DFT results

formula	symmetry	case	method	workfunction [eV]
Ti2SnN3Br	P4/mmm	(110) surface, 10.8 Å film	DFT-PBE	4.27